1. K3NaTl2I6 (space group C2/m): r2SCAN+rVV10 enthalpy of formation -1.31 eV per atom
2. tetragonal Ga₃Ir₄La₂Mg (space group #115): r2SCAN enthalpy of formation -0.77 eV per atom
3. orthorhombic AgBa₂Se₃ (space group #63): r2SCAN+rVV10 enthalpy of formation -1.53 eV per atom
4. W3Mn8Al (space group P3m1): r2SCAN enthalpy of formation 0.06 eV per atom